First-principles data

magnesium tungsten oxide (MgW$_{4}$O$_{12}$) [P1, #1]
functional: r2SCAN+U
mean atomic volume: 12.2 Å³/atom

potassium molybdenum telluride (KMo$_{3}$Te$_{3}$) [P6$_{3}$/m, #176]
functional: DFT-r2SCAN
mean atomic volume: 27.4 Å³/atom

yttrium germanide (YGe$_{3}$) [Cmcm, #63]
functional: DFT (LDA)
mean atomic volume: 19.5 Å³/atom

thorium ruthenium phosphide (ThRu$_{2}$P$_{2}$) [P3$_{2}$21, #154]
functional: DFT-r2SCAN
mean atomic volume: 17.8 Å³/atom

K$_{3}$CuO$_{2}$F$_{2}$ [Cmcm, #63]
functional: r2SCAN+rVV10
mean atomic volume: 17.1 Å³/atom

calcium beryllium silicide (CaBeSi) [P6$_{3}$/mmc, #194]
functional: r2SCAN+rVV10
mean atomic volume: 18.9 Å³/atom

ordered Hg$_{0.5}$Cd$_{0.25}$Zn$_{0.25}$Se$_{0.25}$S$_{0.75}$ [Cm, #8]
functional: r2SCAN+rVV10
mean atomic volume: 24.5 Å³/atom

manganese cobalt arsenide (MnCo$_{6}$As$_{4}$) [P$\bar{6}$m2, #187]
functional: DFT-r2SCAN
mean atomic volume: 12.6 Å³/atom

Ti2CBr2 [P-3m1]
functional: r2SCAN+D4
mean atomic volume: 17.3 Å³/atom

SmPd2Bi [Fm-3m, no. 225]
functional: DFT-r2SCAN
mean atomic volume: 21.0 Å³/atom

magnesium hafnium sulfide (MgHf$_{3}$S$_{6}$) [I4$_{1}$/amd, #141]
functional: r2SCAN+rVV10
mean atomic volume: 21.4 Å³/atom

LiZnPSe4 [I-4]
functional: r2SCAN+rVV10
mean atomic volume: 24.3 Å³/atom